DFT results

When C₄H₆N₂Te₂Ge (Pmmn, no. 59) (at p = 1 GPa) is calculated with r2SCAN+D3(BJ), the average volume per atom is 14.8 Å3/atom.
We ran PBEsol on ZnInF₆ (R3̄, no. 148) (uniaxial [0001] strain of -1.2%) and found that its average volume per atom is 13.6 Å3/atom.
When Sb₄Te₃ (R3̄m, no. 166) is calculated with LDA+SOC, the average volume per atom is 30.3 Å3/atom.
When Ru₂Al₃ (I4/mmm, no. 139) (-1% (001) biaxial strain) is calculated with r2SCAN, the average volume per atom is 13.3 Å3/atom.
We ran PBEsol on Mn₆Si₃Ge (R3m, no. 160) (at p = 12 GPa) and found that its average volume per atom is 11.8 Å3/atom.
We ran PET-OMat-S+D3(BJ) (machine-learned potential) on SnSSe (Ima2, no. 46) (Ima2 ordering, 57% unlike pairs) and found that its average volume per atom is 30.3 Å3/atom.
We ran PBEsol on CsKCuBrCl₆ (P4₂/mmc, no. 131) and found that its average volume per atom is 28.4 Å3/atom.
When Mg₃MnO₄ (Pmmm, no. 47) is calculated with PET-OMat-S (machine-learned potential), the average volume per atom is 10.1 Å3/atom.